{"formula": "Al1 F6 Fe1", "sg": "R-3", "case": "neutral point defect Fe_Al, supercell size: 32 atoms", "xc": "r2SCAN+rVV10", "net spin magnetisation per cell [μ_B]": 25, "maximum site-projected spin moment [μ_B]": 4.217}
{"formula": "Pb3 S4 Sn1 (010)", "sg": "P2_1/m", "case": "10.3 Å slab", "xc": "DFT (PBEsol)", "computed bandgap [eV]": 0.54}
{"formula": "YIrZn", "sg": "Cmcm", "case": "(100) surface, 4.1 Å film", "xc": "r2SCAN meta-GGA", "electronic DOS in a window of about ±0.2 eV centered on the Fermi energy [states/eV per atom]": 0.399}
{"formula": "Ge1 Pd3", "sg": "I4/mcm", "case": "neutral point defect V_Ge, in the germanium-rich limit, using a cell of 32 atoms", "xc": "MS0", "remark": "doubtful: it includes the strain energy of another functional's geometry", "defect formation enthalpy ΔHf [eV]": 3.25}
{"formula": "Al3 Ga1 In1 P5 (11-20)", "sg": "R3m", "case": "3.9 Å slab", "xc": "LAK", "remark": "doubtful: it includes the strain energy of another functional's geometry", "γ_surf [J m⁻²]": 0.72}
{"formula": "Pd2InAl", "sg": "P4/mmm", "xc": "r2SCAN+SOC", "remark": "doubtful", "average Fermi velocity [10⁵ m/s]": 8.538}
{"formula": "Mo1 Se4 Ta1", "sg": "Cm", "case": "2D form, layer number N = 1", "xc": "HSE06+D3(BJ)", "remark": "doubtful: this k-mesh is coarse for a metal", "conduction band minimum below the vacuum level [eV]": 5.23}
{"formula": "epsilon-FeSi", "sg": "P213", "xc": "r2SCAN meta-GGA", "average volume per atom [Å³/atom]": 10.7}
{"formula": "H4 Mg1 Na2 O10 Se2", "sg": "P-1", "xc": "DD-RSH-CAM", "computed widest gap in the density of states around EF [eV]": 9.066, "computed electronic gap between occupied and empty levels [eV]": 9.066}
{"formula": "Hf1 Ni1 Si1 (10-11)", "sg": "R-3m", "case": "3.5 Å slab", "xc": "HSE12s", "computed bandgap [eV]": 0.00}
{"formula": "LaAuGa2", "sg": "R-3m", "case": "Ge substituting for Ga, 1 in 16", "xc": "mBEEF", "electronic DOS in a window of about ±0.4 eV centered on the Fermi energy [states/eV per atom]": 0.431}
{"formula": "NaC4N3 (sodium tricyanomethanide)", "sg": "P-1", "case": "point defect B_C (site 2 of 4), B doping level: 12.5%", "xc": "DD-r2SCANH", "computed electronic gap between occupied and empty levels [eV]": 0.000}
{"formula": "Ga1 N4 P1 Zn2 (100)", "sg": "I-4", "case": "4.5 Å slab", "xc": "HSE06 hybrid DFT", "computed minimum direct band gap [eV]": 2.151}
{"formula": "Pd5 Ta1 Zn4 (110)", "sg": "P4/mmm", "case": "4.0 Å slab", "xc": "DFT (PBEsol)", "WF [eV]": 4.55}
{"formula": "Mg1 O6 Sc2 Sn1", "case": "film with its surfaces parallel to the (10-10) planes, around 9 Å in thickness, indices relative to the ordered structure's axes, outermost Sc exchanged for In", "xc": "DFT (PBEsol)", "conduction band minimum below the vacuum level [eV]": 4.91}
{"formula": "CdZn3S2Te2", "sg": "P3m1", "case": "(11-20) surface, 10.3 Å film", "xc": "HSE06 hybrid DFT", "computed minimum direct band gap [eV]": 2.318}
{"formula": "Au1 Nb1 Rh1", "sg": "I4mm", "case": "neutral point defect V_Nb, supercell size: 27 atoms", "xc": "r2SCAN+SOC", "electronic DOS in a window of about ±0.4 eV centered on the Fermi energy [states/eV per atom]": 0.481}
{"formula": "Ge2 Mn1 Ni1 Y1 (100)", "sg": "I-4m2", "case": "8.0 Å slab", "xc": "HSE06 hybrid DFT", "net magnetization [μ_B/atom]": 0.85}
{"formula": "As1 S1 Sc1 (100)", "sg": "P4/nmm", "case": "9.1 Å slab", "xc": "DFT (PBEsol)", "computed bandgap [eV]": 0.00}
{"formula": "As1 Sc1 Sr1 (100)", "sg": "P4/nmm", "case": "10.6 Å slab", "xc": "HSE06 hybrid DFT", "WF [eV]": 3.08}
{"formula": "O5 Ru1 W1 (110)", "sg": "Pmma", "case": "6.7 Å slab", "xc": "r2SCAN meta-GGA", "γ_surf [J m⁻²]": 1.65}
{"formula": "Co4 In5 Ni1 (110)", "sg": "P4/mmm", "case": "4.4 Å slab", "xc": "HSE12", "WF [eV]": 4.22}
{"formula": "O3 Ru1 Ti1 (110)", "sg": "P2_1/m", "case": "10.8 Å slab", "xc": "r2SCAN meta-GGA", "computed bandgap [eV]": 0.68}
{"formula": "Si", "sg": "P2221", "case": "B substituting for Si (site 7 of 7), 1 in 36", "xc": "r2SCAN meta-GGA", "substitution energy E_sub [eV]": 1.18}
{"formula": "SrAgAl3Ga3", "sg": "P4mm", "xc": "PET-OMAD-S (machine-learned potential)", "GH [GPa]": 19.55, "VRH Young's modulus [GPa]": 52.99, "maximum phonon frequency at Γ (simulation cell) [cm⁻¹]": 316.8, "E_mix (ref. SrAgAl6 and SrAgGa6, both P4/mmm) [meV atom⁻¹]": -22.97, "polycrystalline Poisson's ratio ν (Hill average)": 0.355, "speed of sound (longitudinal, polycrystalline) [km/s]": 4.153}
{"formula": "Hf3 Se8 Ta1", "sg": "P-3m1", "case": "neutral point defect V_Hf (site 2 of 2), 36-site supercell, all Δμ = 0 relative to the elemental phases", "xc": "r2SCAN+D3(BJ)", "defect formation enthalpy ΔHf [eV]": 8.15}
{"formula": "Ge1 Ni4 S8 Sn1", "sg": "F-43m", "xc": "HSE06 hybrid DFT", "average volume per atom [Å³/atom]": 17.3}
{"formula": "Ir1 Rh1 W1", "case": "film with its surfaces parallel to the (010) planes, around 9 Å in thickness, indices relative to the ordered structure's axes, outermost Ir exchanged for Co", "xc": "r2SCAN meta-GGA", "electronic DOS in a window of about ±0.2 eV centered on the Fermi energy [states/eV per atom]": 0.850, "spin polarization near the Fermi level [%]": -20.51, "maximum site-projected spin moment [μ_B]": 1.880}
{"formula": "Ag2 Au1 Ga1 La4 (10-10)", "sg": "R-3m", "case": "6.1 Å slab", "xc": "r2SCAN meta-GGA", "WF [eV]": 2.98}
{"formula": "Al1 As3 B1 Ga1", "sg": "Imm2", "case": "neutral point defect V_As (next to 2 Al and 2 Ga), supercell size: 54 atoms", "xc": "r2SCAN meta-GGA", "mean outward NN displacement Δr around the defect [Å]": -0.360, "largest displacement magnitude among host-lattice atoms [Å]": 0.516}
{"formula": "Ga2 S2 Se1", "sg": "I4_1md", "case": "neutral point defect V_S, supercell size: 40 atoms", "xc": "HSE06 hybrid DFT", "computed widest gap in the density of states around EF [eV]": 2.797, "computed electronic gap between occupied and empty levels [eV]": 2.797}
{"formula": "O6 Sn1 Ta2 (010)", "sg": "C2/m", "case": "5.8 Å slab", "xc": "HISS", "remark": "doubtful: it includes the strain energy of another functional's geometry", "γ_surf [J m⁻²]": 0.86}